{"formula": "LiInPtSn", "sg": "F-43m, no. 216", "xc": "PET-MAD-S 1.6 (machine-learned potential)", "Voigt–Reuss–Hill shear modulus [GPa]": 16.92, "VRH-averaged elastic modulus E [GPa]": 47.78, "single-crystal elastic constant C11 [GPa]": 98.28, "single-crystal elastic constant C12 [GPa]": 86.18, "single-crystal elastic constant C44 [GPa]": 32.65, "Hill-averaged Poisson ratio": 0.412}